At the DFT-r2SCAN level, N on B's site in BN [F-43m] (net spin 1 μB at charge -1 and 0 μB at charge -2, in a metastable form at charge -2) (remark: this method missed its lab check) shows an E(2−/−) - E_VBM of 4.78 eV and an E_CBM - E(2−/−) of 0.22 eV.
At the DFT-HSE06 level, Cu at an interstitial site complexed with a Sc-for-Hf substitution (Cu_i–Sc_Hf) in monoclinic hafnium(IV) oxide [P21/c] (charge -1, spin 1/2, about C1 symmetry, nucleus: Hf with 7 O at 2.03 to 2.28 Å, 4.35 Å from the atom with the most spin) (remark: hardly checked against measurements for such a metal; this charge is never the stable one; the orbital term is left out, and may be large; the isotropic part lacks core polarization) shows a Hf-177 isotropic HFCC of 41.9 MHz and an axial part (A∥ − A_iso)/2 of the ¹⁷⁷Hf hyperfine tensor of 1.18 MHz.
According to DFT-HSE06, O-site vacancy in amorphous quaternary In–Ga–Zn–O, In:Ga:Zn = 1:1:2 (structure 4, 162 atoms per cell) (remark: a learned potential made the glass; not checked against measurements; corrected for the glass's own relaxation) has a long-range diffusion barrier relative to the most stable site, q = +2 of 1.23 eV.
According to rev-vdW-DF2//r2SCAN+rVV10, the reaction Zr* + 4 F* + 3 HNMe2(g) → ZrF(NMe2)3(g) + 3 HF(g) at the added Zr atom (originally bonded to 6 F) on β-ZrF4(100) with one ZrF4 adunit (1.54 nm² surface cell) (remark: r2SCAN+rVV10 missed its lab check on which materials etch) has an overall reaction energy, normalised to the number of atoms removed of 4.74 eV.